Task: estimate the r2SCAN+rVV10 result for anatase-type TiO₂ ((101) film coherently strained by +3% in plane, C2/m, crystal frame of undistorted anatase) (remark: this method missed its lab check; r2SCAN+rVV10 missed a lab check of how strain shifts anatase's soft mode).
Answer: soft-mode wavenumber along a 279 1/cm, wavenumber of the soft transverse optical phonon polarised along b 151 1/cm, soft-mode frequency (E ∥ c) 322 1/cm, relative weight of the soft mode in the phonon part of the permittivity (E ∥ a) 0.75, soft-mode fraction of the ionic dielectric tensor component ε_ion,bb 0.97 and ratio of the soft-mode dielectric strength to the ionic permittivity along c 0.96

Q: What does HSE06 + transition-state theory with a kT/h prefactor give for a Si dangling bond (backed by two Si and one Ge, a centre of the Pb family) near the interface of SiO2 on Si0.75Ge0.25(001) strained to Si (0.9 Å into the Si0.75Ge0.25 from interface 1, total charge -1, reaction: Si-H + H in a bond of the channel → bare Si + H2) (remark: one path at one site in one model; the bonds that change differ from those named; this method missed its lab check)?
A: The log10(k_forward [s⁻¹]), ZPE included, at 125 °C is 2.5 and the log10(k_forward [s⁻¹]), ZPE included, at 400 °C is 7.0.

Q: What does r2SCAN+rVV10//rev-vdW-DF2 give for the reaction cyclo[CH(Si)CHCHCHCH]* → (Cp)* + Si* on Si-terminated NiSi2(111) (remark: not checked against measurements)?
A: The reaction energy at infinite separation of the adsorbed species is -0.05 eV.

Task: estimate the r²SCAN result for the Σ43 (335)[1-10] symmetric tilt grain boundary in fcc Al.
Answer: largest interstitial site radius, taken to the nearest atomic centre rather than the atom's surface 2.19 Å

Q: What does r2SCAN+rVV10 give for polar o-HfO₂ with 6.25% of the cations replaced by In and 1.56% of the O sites left vacant as compensation ((001) film with εxx = εyy = +2% in the film plane, one quasirandom Hf₃₀In₂O₆₃ supercell, monodomain, index 1 for the long axis, index 3 for the polarization direction relative to fluorite) (remark: not checked against measurements)?
A: The d33,f along the film normal is -4.85 pm/V.

Task: estimate the r2SCAN+rVV10 result for the reaction B-N + NH3 → B-NH2 + H-N of one molecule with one B-N bond in amorphous SiBCN containing 8 atomic percent hydrogen (modeled as Si₂₈B₂₄N₅₄C₈H₁₀) (scission of a representative 1.44 Å B–N bond, attacked B attached to 2 N and 1 C, leaving-group N to 2 B and 1 Si at 98° and 129° relative to the scissile bond) (remark: this method missed its lab check on reaction energies; the glass is a bond-switching model; this glass's gap and easiest reactions may be those of defects; the attacked bond doesn't fully break).
Answer: ΔrG at 25 °C and gas partial pressures of 1 bar each 0.24 eV, ΔrG at 400 °C and gas partial pressures of 1 bar each 0.90 eV and ΔrG at 900 °C and gas partial pressures of 1 bar each 1.75 eV

Q: What does transition-state theory on r2SCAN+rVV10 give for the reaction aniline → NHPh* + H* (by N-H scission, opening one of the surface's Si-O bonds) on amorphous SiO2 with 4.1 Si-CH3 per nm² (1.45 nm² cell, gas at 10 Pa) (remark: this method missed its lab check on sticking probabilities; may include the release of crowding strain; one patch of a glass that a learned potential made; the product can fall back, so it assumes a further step that takes 1 s; the saddle covers only part of the step; the slab may have a lower form)?
A: The log10 of the net rate per site in s⁻¹ at 150 °C, for this reaction in the absence of competing ones is -9.1, the log10 of the net rate per site in s⁻¹ at 250 °C, for this reaction in the absence of competing ones is -10.0, the log10 of the net rate per site in s⁻¹ at 350 °C, for this reaction in the absence of competing ones is -10.6 and the log10 of the net rate per site in s⁻¹ at 450 °C, for this reaction in the absence of competing ones is -11.0.

Task: estimate the r2SCAN with spin–orbit coupling + Boltzmann transport with a constant mean free path result for Ru₂NbAl [Fm-3m, no. 225] (r2SCAN-optimized geometry) (remark: not checked against measurements; its Fermi surface is small, so slight doping could change this greatly; it has a gap, or nearly one, in some functional, so may be no metal).
Answer: three-axis average of the transverse orbital MR at a field-mean free path product of 100 T nm 5.9 %, three-axis average of the transverse orbital MR at a field-mean free path product of 1000 T nm 240 %, relative resistivity change from orbital motion in a longitudinal magnetic field, averaged over three axes at Bℓ = 100 T nm 0.77 % and relative resistivity change from orbital motion in a longitudinal magnetic field, averaged over three axes at Bℓ = 1000 T nm 5.0 %

Task: estimate the scalar-relativistic LDA result for a free pair of neutral helium and bismuth atoms (lowest electronic state found, head-on collision, vs. center-of-mass energy) (remark: not checked against measurements).
Answer: r_min at 300 eV 0.499 Å, r_min at 1000 eV 0.3153 Å and r_min at 3000 eV 0.1904 Å

Task: estimate the scalar-relativistic MP2 result for an isolated pair of neutral H and B atoms (lowest electronic state found, relative to the separate atoms) (remark: not checked against measurements).
Answer: interaction potential at an internuclear distance of 0.6 Å 11.14 eV, interaction potential at an internuclear distance of 0.7 Å 4.481 eV, interaction potential at an internuclear distance of 0.8 Å 0.626 eV, interaction potential at an internuclear distance of 0.9 Å -1.563 eV and interaction potential at an internuclear distance of 1 Å -2.744 eV

Q: What does HSE06 on r2SCAN geometries give for the intrinsic stacking fault on (111) in AlSb [F-43m] (with 10×10²⁰ free holes per cm³) (remark: not checked against measurements; the cell has little or no gap)?
A: The fault energy per unit area is 23.0 mJ/m².

Q: What does RPBE//r2SCAN+rVV10 give for a neutral Sb atom on Si's site in clean Si(001)-2×1 with its top two layers of Ge (in-plane supercell area 2.36 nm²) (remark: r2SCAN+rVV10 missed its lab check; includes a rearrangement of the surface; may include the trapping of the dopant's carrier)?
A: The energy of the atom in the third layer under a dimer row relative to the ninth layer is -0.51 eV.

Task: estimate the PBEsol ΔSCF on r2SCAN+rVV10 geometries result for an In atom (bonded to 3 Ru of the surface) of reacted InCl3 (split into In (on Ru) and 3 × Cl (on Ru)) on Ru(0001), with a quarter layer of O in hcp hollows (2×2) (coverage 0.99 per nm²) (remark: its lab check passed, but had no case like this; its calibration, in a metal, may not carry over; other products may be lower).
Answer: In 3d5/2 BE (vs. EF, one-point calibration to experiment) 443.92 eV

Q: What does ωB97M-V without VV10//ωB97X-D3(BJ) give for gaseous ScCl2(NCO) (name: dichloro(isocyanato)scandium) (remark: not checked against measurements)?
A: The static isotropic electronic polarizability α_iso is 12.6 Å3.

Q: What does r2SCAN+rVV10 give for a metal-ferroelectric-metal stack of (111)-oriented Pca2_1 Hf₀.₅Zr₀.₅O₂ and Pt(111) electrodes at zero bias (6 cation monolayers, chemically ordered, fcc Pt epitaxially strained to the ferroelectric, atomically sharp interfaces, monodomain, P referenced to the Fm-3m fluorite phase, layers counted along P) (remark: not checked against measurements; an electrode reconstructed)?
A: The LDOS at EF (cation plane 1) is 0.028 per eV per cation, the LDOS at EF (cation plane 2) is 0.0019 per eV per cation, the LDOS at EF (cation plane 3) is 0.00010 per eV per cation, the LDOS at EF (cation plane 4) is 0.00013 per eV per cation, the LDOS at EF (cation plane 5) is 0.0023 per eV per cation and the LDOS at EF (cation plane 6) is 0.038 per eV per cation.

Q: What does PBEsol ΔSCF on r2SCAN+rVV10 geometries give for a surface Hf atom (bonded to 6 O, and to N of the adsorbate; 3.2 Å below the adsorbate-free surface's top heavy atom) beside intact adsorbed imidazole on amorphous HfO₂ with 6.7 OH groups/nm² (adsorbate coverage of 0.84 per nm²) (remark: its lab check passed, but had no case like this; one small patch, and a learned potential made the glass; its calibration, in a metal, may not carry over; less sure for a transition metal in a compound)?
A: The EB(Hf 4f7/2) (adsorbate-free surface E_vac = 0, calibrated to one experimental line) is 20.41 eV.

Task: estimate the r2SCAN+rVV10 result for H-covered AlN(10-10) at a coverage of 13.0 H atoms/nm², starting from the clean surface (0.93 nm² slab cell) (remark: from a provisional projection).
Answer: mean ICOHP of the intact N–Al back bonds before modification, for surface N bonded to 1 H of the added atoms -6.81 eV and average N-Al back-bond ICOHP after surface modification (unbroken bonds, surface N with 1 added H) -5.46 eV

Task: estimate the HSE06 on r2SCAN geometries result for an O atom (bonded to 2 In and 1 Zn; to 3 In and 1 Zn without the defect; 3.91 Å from the defect) at an O vacancy (charge +2; the missing O was bonded to 3 In and 1 Zn; nearest metals In at 2.1 Å, Zn at 2.5 Å, In at 2.6 Å, In at 2.6 Å and In at 3.5 Å) in amorphous In-Zn-O with In:Zn = 1:1 (remark: such values missed their lab check; a learned potential made the glass; includes a lasting rearrangement of the glass).
Answer: C_Q(¹⁷O) 3.20 MHz

Q: What does rev-vdW-DF2 give for Sb in place of one Pd atom 2.3 Å below the Pd(111) surface (remark: this method missed its lab check on pure metals)?
A: The reaction energy of Sb-for-Pd substitution by SbH₃ gas, with 3/2 H₂(g) and solid Pd as by-products is -3.53 eV and the segregation energy relative to the equivalent site 4.5 Å below the surface (negative if this site is favored) is -0.11 eV.

Q: What does r2SCAN+rVV10 give for rutile TiO2 with 2 Al for Ti and 1 O vacancy in 8 formula units (lowest arrangement found, (110) film at 0% biaxial strain, space group Cm) (remark: not checked against measurements)?
A: The avg. bond distance for Al is 1.873 Å, the min. Al bond length is 1.781 Å, the effective number of nearest neighbors around Al is 5.4, the largest Al displacement magnitude u_max from ideal positions is 0.29 Å, the avg. bond distance for Ti is 1.927 Å and the min. Ti bond length is 1.750 Å.

Task: estimate the r2SCAN ΔSCF result for an O atom (neighbours Zn at 1.90 Å (which has 4 O), Zn at 1.97 Å (4 O), Zn at 1.98 Å (3 O), Zn at 1.99 Å (5 O); 3.06 Å from the defect) at an O vacancy holding one H (charge +1; as H on metal; the missing O was bonded to 4 Zn; nearest metals Zn at 2.0 Å, Zn at 2.0 Å, Zn at 2.0 Å, Zn at 3.0 Å and Zn at 3.4 Å) in a-InGaZnO (In:Ga:Zn = 1:1:4) (remark: not checked against measurements; a learned potential made the glass; without the cell's charged background, about 0.2 eV higher per unit of positive charge).
Answer: O 1s BE shift vs. mean O BE of the defect-free film 0.49 eV

Task: estimate the r²SCAN result for an O atom (bonded to 4 In; 3.05 Å from the defect) at an O vacancy holding one H (charge +1; as H on metal; the missing O was bonded to 3 In; nearest metals In at 2.0 Å, In at 2.1 Å, In at 2.2 Å, In at 3.2 Å and Ga at 3.6 Å) in a-InGaZnO (In:Ga:Zn = 3:1:1) (remark: such values missed their lab check; a learned potential made the glass).
Answer: C_Q(¹⁷O) 1.56 MHz and quadrupolar asymmetry parameter ηQ 0.53

Q: What does r2SCAN+rVV10 give for lithium- and gallium-codoped wurtzite ZnO, with 8.33% and 8.33% of cation sites occupied, respectively (relaxed lattice parameters and positions (zero stress), one Zn₄₀Li₄Ga₄O₄₈ SQS, no configurational averaging) (remark: not checked against measurements)?
A: The unit-cell parameter a is 3.217 Å and the unit-cell dimension along the c axis is 5.159 Å.

Q: What does a mean-field microkinetic model on RPBE//rev-vdW-DF2 (worse than guessing on published processes) give for thermal ALD of TiAl on Al-terminated γ-TiAl(110) from Ti(CH3)Cl3, then Al(CH3)2Cl, then H2 (doses: 10 Pa for 2 s then 100 Pa for 10 s then 100 Pa for 10 s, with 5 s purges) (remark: this model missed its lab check; growth from the precursor alone may be false; the model has no sink for the precursor's carbon, so any that stays limits growth; saturation is unsure, as dense layers rebuild the surface; no growth of TiAl, with solid TiC favoured; that may be false, as this functional puts deposition too far uphill; the precursor alone deposits more if its residues can form a compound)?
A: The net growth per cycle (GPC) of Al at 100 °C is 0.00 atoms/nm² and the net growth per cycle (GPC) of Ti at 100 °C is 0.00 atoms/nm².

Q: What does rev-vdW-DF2 give for the reaction SiH3SiH2SiH2* → SiH3SiH2* + SiH2* on Si/Ti-terminated C54-TiSi2(131) (axes a < b < c) (remark: the barrier may be too low, as DFT didn't follow the whole path)?
A: The dTS(Si–Si) of the breaking bond is 3.15 Å, the magnitude of the imaginary vibrational wavenumber at the saddle point, slab kept rigid is 63 1/cm, the net atomic Bader charges summed over the adsorbate in the transition state is -0.60 e and the ZPVE correction to the forward barrier height is 0.01 eV.

Q: What does HSE06 give for copper at the gallium position (CuGa) in beta-Ga₂O₃ (charge +1, spin 3/2, on the Ga site with 6 O at a mean 2.00 Å, about Cs symmetry, nucleus: O with 2 Ga at 1.93 Å and 1 Cu at 2.03 Å, 2.03 Å from the atom with the most spin)?
A: The isotropic ¹⁷O HFCC is -41.3 MHz, the anisotropic ¹⁷O hyperfine coupling constant b (A∥ = a + 2b) is -29.7 MHz, the nuclear quadrupole coupling constant of ¹⁷O is -6.34 MHz, the electric field gradient asymmetry parameter is 0.08, the Voronoi spin population of the atom is 0.661 electrons and the s contribution to the site's PAW-sphere spin magnetisation is 0.019 electrons.

Q: What does HSE06 give for Pca2₁ ZrO₂ with 6.25% Ti on the cation sites (0 GPa, Zr₃₀Ti₂O₆₄ quasirandom supercell, single configuration, single domain, 1-axis on the long axis, 3-axis on the polarization vector as defined from cubic fluorite) (remark: not checked against measurements)?
A: The e33 is -1.69 C/m2, the e31 is -2.92 C/m2, the e32 is -2.18 C/m2, the e15 is -0.51 C/m2 and the e24 is 0.63 C/m2.

Q: What does r2SCAN+rVV10 give for an S atom (in ClOS; bonded to O and Cl) of reacted SOCl2 (split into ClOS (on Si) and Cl (on Si)) on Si(100)-(2×1), with one H on each dimer atom (coverage 0.85 per nm²) (remark: other products may be lower)?
A: The S–O bond length is 1.63 Å, the S–Cl bond length is 2.05 Å and the perpendicular height above the outermost heavy atom of the adsorbate-free substrate is 2.5 Å.

Task: estimate the B2GP-PLYP-D3(BJ)//ωB97X-D3(BJ) result for gaseous Ru(C2H4)⁻ (doublet, anion of: (ethylene)ruthenium).
Answer: change in electronic energy from doublet to quartet 0.13 eV

Q: What does HSE06 + Boltzmann transport with a constant mean free path give for BaCu2P4 [Fddd] (r2SCAN structure, axes a < b < c) (remark: not checked against measurements; its Fermi surface is small, so slight doping could change this greatly)?
A: The three-axis average of the transverse orbital MR at a field-mean free path product of 100 T nm is 2.6 %, the three-axis average of the transverse orbital MR at a field-mean free path product of 1000 T nm is 200 %, the relative resistivity change from orbital motion in a longitudinal magnetic field, averaged over three axes at Bℓ = 100 T nm is 0.071 % and the relative resistivity change from orbital motion in a longitudinal magnetic field, averaged over three axes at Bℓ = 1000 T nm is 1.3 %.

Task: estimate the RPBE//rev-vdW-DF2 result for Al(CH₃)F* on Al/Co-terminated CoAl(110) (remark: the same calculation in rev-vdW-DF2 missed its lab check).
Answer: ΔEf [Al(s), CH₄(g), HF(g), H₂(g) reference] -1.71 eV

Task: estimate the r²SCAN result for B on C's site next to Mg on C's site in C [Fd-3m] (in its lowest form at each charge).
Answer: lowest principal value of the elastic dipole tensor for q = -1, EF = E_VBM (positive = expansive) 23.2 eV, middle principal elastic dipole moment at charge -1, Fermi level at VBM (sign convention: positive expands the crystal) 36.7 eV and largest elastic dipole eigenvalue at charge -1, Fermi energy at the valence-band maximum (positive if the lattice expands) 36.7 eV